Calculated properties

amorphous Si3N4 with 4.3 NH2 and 4.3 NH per nm², inhibitor layer of 2,2,6,6-tetramethyl-3,5-heptanedione (enol) (bound by Hthd + NH2* → C11H19O2* + NH3), 1.16 nm² cell by optB88-vdW//r²SCAN+rVV10 (remark: r2SCAN+rVV10 missed its lab check on layers' densities and losses; one patch of a glass that a learned potential made; the slab has a lower form; this layer may not form) → maximum coverage before sites run out or added molecules gain over 0.6 eV less than the first 1.7 molecules per nm²
4H-SiC, nickel at an interstitial site (Niᵢ), 4H polytype, charge +1, spin 1/2, about Cs symmetry, nucleus: Ni with 4 C at 1.90 to 2.07 Å and 6 Si at 2.22 to 2.37 Å, part of the defect and with the most spin by HSE06 (remark: transition-metal guests' couplings missed their lab check; much of the isotropic part may be the PAW potential's error; the orbital term is left out, and may be large) → A_iso(⁶¹Ni) 42.7 MHz
Hf₀.₅Zr₀.₅O₂:Ba (Pca2₁, 6.25% cation-site substitution, 3.12% of O sites vacant for charge balance), fully relaxed, one Hf₁₅Zr₁₅Ba₂O₆₂ SQS, uniform shift-across (SA) switching path through Pbcm, O passing through the cation planes by r2SCAN (remark: the same calculation in r2SCAN+rVV10 missed its lab check; real films switch at far lower fields) → theoretical intrinsic coercivity from the steepest slope of the polarization-reversal path, forward 16.6 MV/cm, ideal coercive field from the steepest point of the switching energy profile, backward 17.1 MV/cm
HfO₂:Al (Pca2₁, 12.5% cation-site substitution, 3.12% of O sites vacant for charge balance), 0 GPa, one Hf₂₈Al₄O₆₂ quasirandom supercell, spatially uniform +P to −P switching, tetragonal pathway by HSE06 on r²SCAN+rVV10 geometries (remark: not checked against measurements; a more distorted form of the stress-free polar phase is lower; the tetragonal structure is distorted; the reversed state isn't stable) → barrier to the t-phase 14.6 meV per formula unit
Ti on W's site beside O on Se's site in free-standing monolayer 2H-WSe2 by r²SCAN+rVV10 (remark: not checked against measurements) → binding energy of the complex for neutral pair from neutral constituents (energy cost of separating the pair) 0.34 eV
a-InGaZnO₄ surface, OH coverage 6.9 nm⁻², reaction O-Ta(NtBu)(NEt2)2* + H2O → O-Ta(NtBu)(NEt2)(OH)* + HNEt2 (co-reactant's ligand exchange; following O-H* + Ta(NtBu)(NEt2)3 → O-Ta(NtBu)(NEt2)2* + HNEt2; the grafted Ta is bonded to two O of the surface), cell cross-section 1.16 nm² parallel to the surface by r²SCAN+rVV10 (remark: one patch of a glass that a learned potential made; the reference surface relaxed to a lower form) → d(H–N) at the TS (bond formed) 1.37 Å, d(Ta–O) at the TS (bond formed) 2.33 Å, R(O-H) in the transition-state geometry, bond broken 1.17 Å, R(Ta-N) in the transition-state geometry, bond broken 2.18 Å, lower bound on the TS imaginary frequency 842 1/cm
OH- and H-passivated Si(100)-(2×1) with one of each on every dimer and the OH groups lined up on a single side of the row, reaction OH* + BuSH → SBu* + H2O (BuSH = butanethiol), 1.18 nm² slab cell, gas phase at 10 Pa by transition-state theory on rev-vdW-DF2//r²SCAN+rVV10 (remark: not checked against measurements) → Arrhenius desorption energy E_des of the gaseous product, T = 250 °C 0.37 eV, log10 of the first-order rate constant for desorption of the gaseous product in s⁻¹ at 250 °C 12.4
YAg (space group Pm-3m), r2SCAN structure by r²SCAN + Boltzmann transport with a constant mean free path (remark: this method missed its lab check) → normal Hall coefficient at 295 K (low field, negative for n-type conduction) 1.16 ×10⁻¹⁰ m³/C
tetragonal P42/nmc ZrO₂ with Nd substituting 18.8% of the cation sites and charge-compensating vacancies on 4.69% of the O sites, zero pressure, one Zr₂₆Nd₆O₆₁ SQS by LDA (remark: not checked against measurements; the tetragonal cell is distorted, and is tetragonal only on average; nearer to cubic than to tetragonal) → shortest pseudocubic lattice parameter 5.124 Å, length of the middle pseudocubic axis 5.131 Å, longest pseudocubic lattice parameter 5.134 Å
RhH_ad → Rh_ad + H_ad on RhAl (110) (Al/Rh termination) by harmonic transition-state theory on r²SCAN+rVV10//rev-vdW-DF2 (remark: the same calculation in rev-vdW-DF2 missed its lab check on barriers) → base-10 logarithm of the forward reaction rate constant in s⁻¹ at 200 °C 12.0, base-10 logarithm of the forward reaction rate constant in s⁻¹ at 300 °C 12.2, base-10 logarithm of the forward reaction rate constant in s⁻¹ at 400 °C 12.3, 300 °C reverse rate constant per site at unit coverages, log10(k/s⁻¹) 11.9
gas-phase reaction AlH2F → AlF + H2 by transition-state theory on ωB97M(2)//ωB97M-V with Lindemann falloff (remark: the same calculation in ωB97M-V missed its lab check on main-group rates; the program warned about an electronic state) → log10 of the first-order rate constant in s⁻¹ at 300 °C under 100 Pa of N₂ -20.7
gas-phase reaction Si(CH3)3(OCH3) + Si(O)(OSiH3)3 → Si(CH2)(CH3)2(OCH3) + Si(OH)(OSiH3)3, second reactant: a molecular model of a non-bridging oxygen, which is an Si-O radical; surface modeled: silica by ωB97M-V//ωB97X-D3(BJ) (remark: not checked against measurements) → Δ_rH(298 K) -83.5 kJ mol⁻¹, ΔG_r at 1 bar and 100 °C -85.2 kJ mol⁻¹, ΔG_r at 1 bar and 200 °C -86.1 kJ mol⁻¹, ΔG_r at 1 bar and 300 °C -87.3 kJ mol⁻¹, ΔG_r at 1 bar and 400 °C -88.5 kJ mol⁻¹
ZrCp(NMe2)3 adsorbed on hydroxylated anatase TiO2(001), with 4.7 terminal OH per nm², coverage 0.78 per nm², intact by r²SCAN+rVV10 (remark: not checked against measurements; the real surface's reconstruction is left out; at best metastable, as a reacted form is lower in r2SCAN+rVV10) → adsorbate binding energy E_b (more negative = stronger binding) -1.16 eV
NiSi(111) slab with Ni/Si termination carrying adsorbed Ni(CH₃N(CH₃)CHCH(CH₃)O) by RPBE//rev-vdW-DF2 (remark: the same calculation in rev-vdW-DF2 missed its lab check) → formation energy relative to Ni(s), CH₄(g), H₂O(g), NH₃(g) and H₂(g) 4.67 eV
cubic BN (space group F4̄3m), boron–nitrogen divacancy (V_B–V_N), charge -1, spin 1/2, about Cs symmetry, nucleus: N with 3 B at 1.47 to 1.49 Å, 2.74 Å from the atom with the most spin, mean of 2 alike by HSE06 → p-projected spin magnetization within the atom's PAW sphere 0.069 electrons
Pt (space group Fm-3m), free-standing 0.9 nm thick (111) film, 4 atomic layers, 300 K, current along [10-1] by PBEsol (remark: not checked against measurements) → ballistic conductance per unit width for a Fermi level shift of -0.2 eV 21.8 G₀/nm, ballistic conductance per unit width for a Fermi level shift of -0.1 eV 21.5 G₀/nm, ballistic conductance per unit width for a Fermi level shift of +0.1 eV 18.6 G₀/nm, ballistic conductance per unit width for a Fermi level shift of +0.2 eV 17.2 G₀/nm
amorphous 1:1:2 indium-gallium-zinc oxide, Ga atom (neighbours O at 1.87, 1.95, 1.95 and 1.98 Å; H at 1.72 Å; nearest metal Zn at 2.90 Å; 1.72 Å from the defect) at interstitial H (charge -1; as H on metal; nearest metals Ga at 1.7 Å, In at 1.9 Å, Zn at 2.7 Å, In at 3.1 Å and Zn at 3.2 Å) by LAK ΔSCF on r²SCAN geometries (remark: not checked against measurements; a learned potential made the glass; usually not the lowest form at this charge; without the cell's charged background, about 0.2 eV higher per unit of positive charge) → ΔBE(Ga 2p) relative to the Ga mean in the defect-free film 0.03 eV
a-InZnO (In:Zn = 1:3), O atom (bonded to 1 In and 3 Zn; 3.16 Å from the defect) at an O vacancy (charge 0; the missing O was bonded to 1 In and 3 Zn; nearest metals Zn at 1.4 Å, Zn at 1.8 Å, In at 2.0 Å, Zn at 2.5 Å and Zn at 3.1 Å) by LAK on r²SCAN geometries (remark: such values missed their lab check; a learned potential made the glass; the structure isn't a minimum in HSE06) → C_Q (e²qQ/h) of ¹⁷O 2.61 MHz
bare (001)-oriented monoclinic HfO₂ surface, ordered monolayer of the alcohol C12H26O (R-OH → RO* + H*, R = dodecyl, H* on a surface anion), 2.53 × 10¹⁴ molecules/cm², 2 per cell by rev-vdW-DF2 (remark: not checked against measurements; includes a rearrangement of the surface) → ΔE_rxn per molecule (vs uncoated surface + gas, negative if favourable) -3.05 eV, monolayer formation energy per unit area from the uncoated surface and the gas (negative if favourable) -7.7 eV/nm²
[AsCl₂(OH)](aq), singlet, trigonal-pyramidal structure by B3LYP-D4/C-PCM with 12 explicit outer waters → mean bond length ⟨As–Cl⟩ 2.262 Å, As–O(H) bond length (avg.) 1.774 Å, hydrogen-bond number N_HB (donor: solute, acceptor: outer waters) 1, number of hydrogen bonds donated to the solute by outer-shell water molecules 2
clean Cu(100), ordered monolayer of the carboxylic acid C13H26O2 (R-COOH → RCOO* + ½ H2, R = dodecyl), 5.26 × 10¹⁴ molecules/cm², 2 per cell by optB88-vdW on rev-vdW-DF2 geometries (remark: not checked against measurements) → ΔE_rxn per molecule (vs uncoated surface + gas, negative if favourable) -2.41 eV
the reaction CH3CH(CH3)NCH2* → CH3CH(CH3)NCH* + H* on Si-terminated CoSi2(111) by optB88-vdW//rev-vdW-DF2 (remark: not checked against measurements) → reaction energy relative to isolated adsorbed species, without coadsorbate interactions -0.14 eV
carbon-bridged OSG (SiCOH) with bridging CH₂:O = 1:3 (model Si₃₂C₁₆O₄₈H₃₂), one He atom by transition-state theory on r²SCAN+rVV10 (remark: not checked against measurements; the glass is a bond-switching model; uncertain by an order of magnitude or more; a real film may be far more permeable) → log10 permeability in mol/(m s Pa) at 25 °C (dilute-gas limit, median of 5 cells) -16.2, log10 permeability in mol/(m s Pa) at 200 °C (dilute-gas limit, median of 5 cells) -14.9, log10 permeability in mol/(m s Pa) at 400 °C (dilute-gas limit, median of 5 cells) -14.2
Si-substituted ZrO₂ with the tetragonal P42/nmc structure and an Si cation fraction of 9.38%, zero pressure, one Zr₂₉Si₃O₆₄ SQS by r2SCAN (remark: the same calculation in r2SCAN+rVV10 missed its lab check; the tetragonal cell is distorted, and is tetragonal only on average; the cell is held, and may deform if free) → average low-frequency dielectric constant at constant strain 36.5, minimum principal value of the static relative permittivity tensor at fixed strain 19.1, median principal value of the static relative permittivity tensor, constant strain 39.1, largest principal static dielectric constant at fixed strain 51.4
gas-phase dissociation MgCl(NMe2)⁻ → MgCl + NMe2⁻ by ωB97M-V//ωB97X-D3(BJ) (remark: not checked against measurements) → dissociation energy at 0 K 3.07 eV
Li4RhH4 (space group I4/m), r2SCAN structure by HSE06 → G/A (ballistic) across (001) 0.422 ×10¹⁵ S/m², G/A (ballistic) across (100) 0.299 ×10¹⁵ S/m², G/A (ballistic) across (110) 0.294 ×10¹⁵ S/m², G/A (ballistic) across (101) 0.411 ×10¹⁵ S/m², G/A (ballistic) across (111) 0.394 ×10¹⁵ S/m²
interstitial H in amorphous In-Ga-Zn oxide (In:Ga:Zn = 5:1:6), Fermi level at the conduction band minimum, against ½H2 by DD-PBE0 (remark: a learned potential made the glass; the activation energy is too high, to judge by measurements) → std. dev. over samples of the combined lowest formation energy and long-range migration barrier, charge +1 0.11 eV
the reaction cyclo[C(CH2CH3)CH2CH2CH2CH2]* → cyclo[C(CH2CH3)CH2CH2CH2CH]* + H* on Rh(111) by harmonic transition-state theory on rev-vdW-DF2 (remark: this method missed its lab check on barriers) → base-10 logarithm of the forward reaction rate constant in s⁻¹ at 200 °C 10.6, base-10 logarithm of the forward reaction rate constant in s⁻¹ at 300 °C 11.0, base-10 logarithm of the forward reaction rate constant in s⁻¹ at 400 °C 11.2, 300 °C reverse rate constant per site at unit coverages, log10(k/s⁻¹) 5.7
C at the Mo/β-Si₃N₄ coincidence phase boundary, (110) plane of Mo against (0001) plane of β-Si₃N₄, one solute per 1.05 nm² of interface, lattice-matched at 15:2 surface cells with a 19.5° twist, mismatch strain of 3.6% and 1.5% taken up by Si₃N₄ by r2SCAN (remark: not checked against measurements; an idealized interface, with no sites tried inside the Si3N4; the fracture surfaces are metastable; includes a transfer of charge that parted faces wouldn't have) → free-surface segregation energy from an interstitial site in bulk Mo (negative if bound), solute on the Si₃N₄ fracture surface 0.67 eV
cubic Au (space group Fm3̄m), exchange of a solute V atom with a neighboring Au vacancy, migration path of 2.92 Å, initial-to-final site vector (0, 0.5, 0.5) in crystal coordinates by RPBE + a wind-force scattering model (remark: the same calculation in r2SCAN missed its lab check; the functionals differ widely; not relaxed in its magnetic state) → wind effective charge–resistivity product K for current along the hop direction (negative if the atom is pushed with the electrons) -421 μΩ cm
Cl substituting for Cu at the coincidence interface of Al-terminated θ-CuAl2(001) with TiN(001), one solute atom per 0.72 nm², matched at 1:4 surface cells, rotated by 0°, TiN strained by 0.3% and 0.3% by PBEsol (remark: not checked against measurements; an idealized interface, with no sites tried inside the TiN; the solute relaxes over 1 Å off that site) → min E_seg vs. substitutional solute in bulk CuAl₂ (E_seg < 0: segregation favored) -1.03 eV
gas-phase dissociative electron attachment e⁻ + Mo(NtBu)2(OH)2 → Mo(NtBu)(OH)2⁻ + NtBu by ωB97M-V//ωB97X-D3(BJ) (remark: not checked against measurements) → 0 K thermochemical threshold energy 3.45 eV